a-Zr0.5Ti0.43Ba0.07O1.93 by r²SCAN with HSE06's shift (remark: a learned potential made the glass) => calculated Tauc bandgap Eg 4.32 eV, refractive index at a wavelength of 633 nm 2.240